First-principles data

We ran DFT-HSE06 on monoclinic C11H11ClNO5Re (Pc) and found that its calculated band gap is 3.81 eV.
We ran DFT-r2SCAN on tetragonal Ba2MgAg4Sn3 (P-4m2) and found that its resistivity times mean free path along worst axis is 31.5 ×10⁻¹⁶ Ω m².
When trigonal Cs2RbBr3 (P-3m1) is calculated with r2SCAN+rVV10, the energy above hull is 32 meV/atom, the cohesive energy is 3.14 eV/atom and the density is 3.66 g/cm³.
We ran DFT-r2SCAN on tetragonal Ba2MgZn3Ga4 (P-4m2) and found that its energy of formation is -0.36 eV per atom.
We ran r2SCAN shifted to the HSE06 gap on tetragonal silver(II) sulfate (AgSO4) (I-4) and found that its refractive index at 589 nm (across c) is 4.62 and its refractive index at 589 nm (along c) is 3.20.
When orthorhombic LaCo5Ge3 (Cmcm) is calculated with DFT-r2SCAN, the field gradient Vzz (La) is 4.46 ×10²¹ V/m², the field gradient's asymmetry (La) is 0.59, the quadrupole coupling size (La) is 22.2 MHz and the highest NQR line (La) is 4.58 MHz.
When trigonal Fr3LaNb2O8 (P-3m1) is calculated with r2SCAN shifted to the HSE06 gap, the refractive index at 589 nm (across c) is 1.86 and the refractive index at 589 nm (along c) is 1.88.
We ran DFT-r2SCAN on tetragonal ScCu2Zn9 (I41/amd) and found that its energy of formation is -0.20 eV per atom.